Simulation summary

compound; space group; system; theory; remark; result
(11-20)-oriented CoCu2 surface; #187; 3.7 Å thick; DFT-HSE06; -; "density of states within about 0.2 eV of the Fermi level 0.210 states/eV per atom; largest spin moment on one atom 2.235 μB"
(110)-oriented HfIr2Zn surface; #225; 11.0 Å thick; DFT-PBEsol; doubtful; density of states within about 0.2 eV of the Fermi level 0.483 states/eV per atom
TiVGe; #139; -; r2SCAN+D3(BJ); -; density of states within about 0.2 eV of the Fermi level 0.508 states/eV per atom
V3Rh7; #12; -; r2SCAN+rVV10; -; density of states within about 0.2 eV of the Fermi level 0.747 states/eV per atom
V5Al; #65; -; r2SCAN+D3(BJ)-ATM; -; density of states within about 0.2 eV of the Fermi level 0.887 states/eV per atom
(100)-oriented MgY2Ga2 surface; #127; 7.3 Å thick; DFT-PBEsol; doubtful; density of states within about 0.2 eV of the Fermi level 1.055 states/eV per atom
tricopper silicide; -; film with its surfaces parallel to the (0001) planes, roughly 8 Å in thickness, outermost Cu sites occupied by Pd; DFT-PBEsol; doubtful; density of states within about 0.2 eV of the Fermi level 0.423 states/eV per atom
Ba2MgSn6; P-3m1; (10-10) surface, 6.0 Å film; r2SCAN+rVV10+SOC; doubtful; density of states within about 0.2 eV of the Fermi level 0.391 states/eV per atom
(110)-oriented Pt3Ni7 surface; #25; 4.2 Å thick; DFT-r2SCAN; -; "density of states within about 0.2 eV of the Fermi level 0.966 states/eV per atom; spin polarisation near the Fermi level -65.84 %; largest spin moment on one atom 1.104 μB"
(010)-oriented W2Si3Ge surface; #38; 6.9 Å thick; optB88-vdW; doubtful; density of states within about 0.2 eV of the Fermi level 0.638 states/eV per atom
SrCa2Al; #123; -; DFT-PBEsol; -; "density of states within about 0.2 eV of the Fermi level 0.949 states/eV per atom; mean Fermi velocity 3.607 10⁵ m/s; shear modulus (Hill average) 13.36 GPa; Young's modulus (Hill average) 33.32 GPa; elastic constant C11 37.94 GPa; elastic constant C12 10.73 GPa"
ErTl; #221; -; MS0; -; "density of states within about 0.2 eV of the Fermi level 3.377 states/eV per atom; mean Fermi velocity 1.235 10⁵ m/s; spin polarisation near the Fermi level -80.16 %; largest spin moment on one atom 2.763 μB"
SrPd2Sb2; P4/nmm; (100) surface, 11.6 Å film; HSEsol; -; density of states within about 0.2 eV of the Fermi level 0.366 states/eV per atom
(100)-oriented Rh2O3(II)-type ferric oxide surface; -; 3.4 Å thick; DFT-r2SCAN; -; "density of states within about 0.2 eV of the Fermi level 0.413 states/eV per atom; spin polarisation near the Fermi level 18.40 %; largest spin moment on one atom 3.542 μB"
YNb2B6; -; film with its surfaces parallel to the (10-10) planes, ~14 Å slab cut parallel to {11-20} of the hexagonal parent structure, with V occupying the outermost Nb sites; DFT-PBEsol; -; density of states within about 0.2 eV of the Fermi level 0.298 states/eV per atom
CaLa4N4; #87; -; DFT-PBEsol; -; "density of states within about 0.2 eV of the Fermi level 0.574 states/eV per atom; shear modulus (Hill average) 48.63 GPa; Young's modulus (Hill average) 120.4 GPa; elastic constant C11 123.2 GPa; elastic constant C12 44.55 GPa; elastic constant C13 47.30 GPa"